Formula, Space group, Case, Theory, Remark, Result
gaseous RuH(CO)4, -, name: tetracarbonylhydridoruthenium, G0W0@ωB97X-D3(BJ)//ωB97X-D3(BJ), not checked against measurements, "binding energy of occupied level 7, counted from the highest, with levels of like energy grouped 15.9 eV; binding energy of occupied level 8, counted from the highest, with levels of like energy grouped 16.2 eV; binding energy of occupied level 9, counted from the highest, with levels of like energy grouped 16.6 eV; binding energy of occupied level 10, counted from the highest, with levels of like energy grouped 19.2 eV; binding energy of occupied level 11, counted from the highest, with levels of like energy grouped 19.5 eV; binding energy of occupied level 12, counted from the highest, with levels of like energy grouped 35.2 eV"
"bare Si0.5Ge0.5(100), with buckled dimers (p(2×2))", -, "etch step NF3(g) → F (on 1 Si) + NF2 (on 1 Ge) (NF3 breaking its N-F bond), 1.22 nm² cell", RPBE//r2SCAN+rVV10, not checked against measurements; one random arrangement of the alloy, adsorption energy of the pre-reaction complex (negative if exothermic) 0.30 eV; reaction energy from separated reactants to product -3.26 eV
GaP, -, "Hf-on-Ga substitution, charge -1, spin 1, about C3v symmetry, nucleus: Ga with 4 P at 2.34 to 2.37 Å, 3.89 Å from the atom with the most spin, mean of 6 alike", DD-PBE0 on HSE06 geometries, the isotropic part lacks core polarization, isotropic hyperfine parameter a(⁶⁹Ga) 158 MHz; dipolar hyperfine coupling T(⁶⁹Ga) (A∥ = A_iso + 2T) 2.05 MHz
the aqueous cleavage of the Si-Si bond of Si(SiH3)3-SiH3 (a cluster model of silicon) by OH⁻ with N(CH3)4⁺, -, "3 further explicit waters, etchant at 1 mol/L, its parts already together, associative path", LC-ωPBE-D3(BJ)/SMD//B3LYP-D4, this method missed its lab check, G(product complex) − G(separated reactants) at 25 °C -37.2 kJ/mol
antipolar Pbca ZrO2 (001) slab in vacuum (6 cation layers), -, "+1.5% biaxially strained bare slab, indexed to a 10.1 × 5.3 × 5.1 Å cell", one-shot HSE06 on r2SCAN+rVV10 orbitals and geometries, not checked against measurements; it may have no barrier to the lower form; only metastable, "surface energy γ (mean of both faces, relative to the equally strained crystal) 1.53 J m-2; total energy minus that of the strain-free bulk P21/c structure 517.0 meV per cation"
H-terminated Ge(100)-(2×1) (one H per dimer atom), -, "N atom (in C6H18N3Sn; bonded to 2 C and Sn; one of 3 alike) of the adsorbed product of the step Ge-H* + Sn(NMe2)4 → Ge-Sn(NMe2)3* + HNMe2, adsorbed at a surface density of 0.78 × 10¹⁴ per cm²", HSE06 ΔSCF on r2SCAN+rVV10 geometries, "its lab check passed, but had no case like this; the product may have lower forms", "N 1s core ionization energy (relative to the vacuum level of the surface with no adsorbate, calibrated using one experimental peak) 402.16 eV"
BAs, F-43m, "interstitial O at the B core of the 30° Shockley partial, Burgers vector 1/6⟨112⟩, line along ⟨110⟩, glide plane (111), core structure: glide set, with its core atoms paired along the line, one defect per 13.5 Å of line", DFT-r2SCAN, this method missed its lab check in Si; the clean dislocation would itself be charged, binding energy to the dislocation in charge state 0 (positive = attractive) 2.24 eV
Sb-substituted Si dangling-bond site (two Si and one O back-bonds) near the Al2O3/Si(001) interface, -, "bottom interface Si(001)/Al2O3, no. 2, 0.6 Å on the Si side", DFT-HSE06, one site in one model; this method missed its lab check, energy of the 0/-1 charge transition level above the valence-band maximum of silicon 0.24 eV; energy of the -1/-2 charge transition level above the valence-band maximum of silicon 1.07 eV
ZrSiO4, I41/amd, "Y on Zr's site next to a vacancy of O, charge 0, spin 1/2, about Cs symmetry, nucleus: Si with 3 O at 1.61 to 1.62 Å, with the most spin", PBEsol on HSE06 geometries, this charge is never the stable one, Voronoi spin population of the atom 0.507 electrons
unbroken Si-O bond near the Si4O5N2-on-Si(001) interface, -, "1.3 Å into the Si from interface 2, total charge 0, reaction: Si-O + H2 → Si-H + H-O", DFT-r2SCAN, one path at one site in one model; not checked against measurements, "forward activation energy 1.15 eV; reverse barrier 1.09 eV; reaction energy, ΔE 0.06 eV"
Cl_O in amorphous Ga-Zn oxide (Ga:Zn = 5:1), -, -, DFT-r2SCAN, a learned potential made the glass; not checked against measurements; a lower hop is often missed; one hop doesn't show how mobile it is, "σ over sites of the minimum single-hop migration barrier, Cl at q = +1 0.98 eV"
"hydrogen-passivated (2×1) reconstruction of the germanium (001) surface, outside the reaction site", -, "reaction Si3H8(g) → Si2H5* + SiH3* (dissociative adsorption; Si2H5 goes to the Ge atom and SiH3 to the Sn atom) at the two atoms of one dimer (bare Ge and bare Sn), A = 2.56 nm² per surface cell", rev-vdW-DF2//r2SCAN+rVV10, r2SCAN+rVV10 missed its lab check on barriers; one fragment hasn't reached its own site, "activation barrier relative to the adsorbed state 0.41 eV; apparent activation energy (TS relative to the separated reactants) -0.13 eV; maximum uphill energy along the reaction pathway, from any state to any later one 0.41 eV"
alpha-Al2O3, -, "missing O atom neighboring a Hf-on-Al substitution, charge -2, spin 1/2, about C1 symmetry, nucleus: Al with 6 O at 1.79 to 2.00 Å, 3.0 Å from the atom with the most spin", DD-PBE0 on HSE06 geometries, the isotropic part lacks core polarization, isotropic hyperfine parameter a for ²⁷Al 24.7 MHz; ²⁷Al dipolar hyperfine coupling b (A∥ = a_iso + 2b) 0.88 MHz
monoclinic HfO2, -, "Si-on-Hf substitution neighboring a Ca-on-Hf substitution, charge -1, spin 1/2, about C1 symmetry, nucleus: Hf with 7 O at 1.99 to 2.27 Å, 2.24 Å from the atom with the most spin", DD-PBE0 on HSE06 geometries, this charge is never the stable one; the isotropic part lacks core polarization, Hf-177 isotropic HFCC -19.9 MHz; dipolar ¹⁷⁷Hf hyperfine coupling constant T (A∥ = a_iso + 2T) -0.74 MHz
4H-SiC, P63mc, "S on C's site, 4H polytype, charge +1, spin 1/2, on the hexagonal site of C, about Cs symmetry, nucleus: S with 4 Si at 2.18 to 2.31 Å, part of the defect, 2.31 Å from the atom with the most spin", DD-PBE0 on HSE06 geometries, the isotropic part lacks core polarization, isotropic ³³S hyperfine constant 52.6 MHz; b(³³S) [A∥ = a + 2b] 1.42 MHz
polar orthorhombic Hf0.25Zr0.75O2 (space group 29) with a cation-site Ti fraction of 6.25%, -, "fully relaxed, one Zr23Hf7Ti2O64 SQS, lowest unconstrained polarization switching pathway found for 32 f.u.", HSE06 on r2SCAN+rVV10 geometries, the saddle is unconfirmed, theoretical band-gap energy (at the transition state) 5.01 eV
"AlN(0001), with three F for every four top Al atoms", -, "O atom (bonded to C, and to Al of the surface) of intact adsorbed acetylacetone (enol), coverage 1.00 per nm²", PBEsol ΔSCF on r2SCAN+rVV10 geometries, not checked against measurements; the slab has an unscreened polarization field; a bond of the surface opens, O 1s binding energy shift relative to O bonded to C in gas-phase acetylacetone 1.29 eV
bare (010)-oriented β-Ga2O3 surface, -, "surface O atom (bonded to 4 Ga; 1.6 Å below the adsorbate-free surface's top heavy atom) beside reacted AlMe3 (split into C2H6Al (on Ga and O) and CH3 (on Ga)), adsorbed at a surface density of 0.73 × 10¹⁴ per cm²", r2SCAN+rVV10, "the surface is metastable, as it has a lower form; other products may be lower", shortest O-Ga bond distance 1.91 Å; largest bond length d(O–Ga) 2.22 Å
"Si3H8 on CH3-covered C54 TiSi2(111) (Si-terminated, initially 10.3 CH3/nm²)", -, in-plane cell area 1.36 nm², optB88-vdW//rev-vdW-DF2, the same calculation in rev-vdW-DF2 missed its lab check on clean surfaces; the surface itself rearranges; it may split as it lands; the layer has a lower arrangement that the search missed; may include a further rebuilding of the surface, adsorption energy E_ads (negative = bound) -0.62 eV
"hydroxylated α-cristobalite SiO2(101) (single silanols, 4.9 OH/nm²)", -, "band of the O-H stretch of OH bonded to Si (one mode per cell) at the reacting site before the step Y-O-H* + HfCl4 → Y-O-HfCl3* + HCl (earlier: YCp3 binds at O-H and loses Cp as CpH, then H2O replaces the grafted group's Cp with OH, releasing CpH (twice)), in-plane cell area of 1.6 nm²", DFT-PBEsol, "such values missed their lab check in r2SCAN+rVV10; one OH had gained or lost an atom beforehand, which the equation doesn't show", ω_harm 3655 cm-1
borosilicate glass with 4 B per 15 Si and one extra La atom, -, "charge +2, Fermi level at the gap centre, ⟨lowest-energy site⟩ averaged over the simulation cells", DD-PBE0 on r2SCAN geometries, not checked against measurements; the glass is a bond-switching model, incorporation energy relative to an isolated La atom -5.29 eV
"individual Cl atom on a defect-free, free-standing trigonal prismatic (1H) MoS2 monolayer", -, at its landing site, HSE06-D3(BJ) on r2SCAN+rVV10 geometries, -, net magnetic moment 1 μB; theoretical E_LUMO − E_HOMO at Γ (81 sheet atoms per periodic cell) 1.42 eV
the reaction CH3* → CH2* + H* on Si/Ti-terminated Ti5Si3(0001), -, -, harmonic transition-state theory on r2SCAN+rVV10//rev-vdW-DF2, "the same calculation in rev-vdW-DF2 missed its lab check on barriers; run without spin, with rev-vdW-DF2's change with spin added; the program warned about an electronic state", log10(kf/s⁻¹) at 200 °C 3.1; log10(kf/s⁻¹) at 300 °C 4.9; log10(kf/s⁻¹) at 400 °C 6.2; log10 of the backward rate constant in site⁻¹ s⁻¹ at 300 °C and unit coverages -2.5
SiCl3I(ads) → SiCl3(ads) + I(ads) on CoSi2(110) with mixed Co/Si termination, -, -, rev-vdW-DF2, this method missed its lab check, "ETS − EIS, with the adsorbed reactant as initial state 0.32 eV; transition-state energy referenced to the vapour-phase reactant -0.39 eV"